DFT results

Q: What does r²SCAN give for TmPd4Al (No. 139) (element: Al)?
A: The average screening contribution to the Al 2p3/2 shift is 0.36 eV.

Q: What does r²SCAN give for Sc2AlSi2 (No. 127) (element: Al)?
A: The average screening contribution to the Al 2p3/2 shift is 0.18 eV.

Q: What does r²SCAN give for Tm4Pt17Al3 (No. 47) (element: Al)?
A: The average screening contribution to the Al 2p3/2 shift is 0.57 eV.

Task: estimate the r²SCAN result for Li5Ir2AlSi2 (R-3m) (element: Al).
Answer: average screening contribution to the Al 2p3/2 shift 0.43 eV